With HSE06, we obtain for VSc2PO8 (P2/c) (superlattice period 2 + 2) a mean distance from V to its 4 nearest neighbours of 1.692 Å and a mean distance from P to its 4 nearest neighbours of 1.534 Å.